Calculated properties

tetragonal TiRh₈ (I4/mmm) by PET-OMat-S (machine-learned potential) => elastic modulus C44 159.0 GPa, ν (Hill average) 0.273, longitudinal sound velocity vl (polycrystalline) 5.905 km/s, transverse sound velocity vt of the polycrystalline aggregate 3.300 km/s, Debye temperature derived from elastic moduli 451.9 K
rhombohedral Ca₄Au₃Bi (R3̄m) by PET-OMat-S (machine-learned potential) => elastic modulus C44 22.20 GPa, highest zone-center phonon frequency of the computed cell 187.6 1/cm, ν (Hill average) 0.294, longitudinal sound velocity vl (polycrystalline) 3.006 km/s, transverse sound velocity vt of the polycrystalline aggregate 1.624 km/s, Debye temperature derived from elastic moduli 182.1 K